First-principles data

Compound  Space group  Functional  Result
La3SnN  Pm-3m  r2SCAN+rVV10  interband ε2 (0.5 eV) 11; interband ε2 (0.75 eV) 23; interband ε2 (1 eV) 22; interband ε2 (1.25 eV) 18; interband ε2 (1.5 eV) 8.4; interband ε2 (2 eV) 13
intermetallic Ba2AuZn4Al3  P-4m2, #115  r2SCAN meta-GGA  unscreened plasma energy of free electrons 4.37 eV; least unscreened plasma energy over polarisations 3.41 eV; lowest plasmon 10.97 eV; plasmonic quality −ε1/ε2 at 633 nm 0.43; sunlight absorbed by an opaque piece 37 %; daylight through a 10 nm film 29 %
intermetallic LaAu10Zn2  Fmmm, #69  r2SCAN meta-GGA  absorption of a small sphere in water (400 to 700 nm) 24 μm²/μm³; absorption of a small sphere in water (700 to 1350 nm) 3.0 μm²/μm³
RbPbNpCl6  P-31c  r2SCAN+rVV10  electron density of states mass 21 m_e; effective density of conduction states at 300 K 2.4e+21 per cm³; distance to the next conduction band of its spin 0.00 eV; distance to the conduction bottom of the other spin 0.75 eV; hole density of states mass 20 m_e; effective density of valence states at 300 K 2.3e+21 per cm³